DFT results

| compound | case | theory | remark | result |
|---|---|---|---|---|
| monoclinic gallium oxide | Sr-on-Ga substitution (Sr_Ga), charge +1, spin 1, on the Ga site with 6 O at a mean 2.00 Å, about Cs symmetry | HSE | a lower, rearranged state exists | net spin on all the Ga atoms -0.03 electrons; net spin on all the O atoms 2.01 electrons; net spin on all the Sr atoms 0.02 electrons |
| gallium nitride | Mg–Mn complex (Mg_Ga–Mn_Ga), net charge +1, S = 1 spin state, roughly Cs-symmetric | DD-PBE0 on HSE06 geometries | - | net spin on all the Ga atoms 0.10 electrons; net spin on all the Mg atoms 0.01 electrons; net spin on all the Mn atoms 2.06 electrons; net spin on all the N atoms -0.17 electrons |